Computed values

Task: estimate the r²SCAN result for LaNiIn4 (Cmcm).
Answer: resistivity times mean free path along worst axis 30.2 ×10⁻¹⁶ Ω m²

Task: estimate the r²SCAN result for CeCu6O8I (Fm-3m).
Answer: nearest neighbours (Cu–O) 1.94 Å, nearest neighbours (Ce–O) 2.33 Å and nearest neighbours (Cu–I) 3.30 Å